Computed values

According to HSE06, Sb substituting for Ge in Zr4Co7Ge6 [Im-3m] (1 in 12) has a substitution energy of 1.0 eV.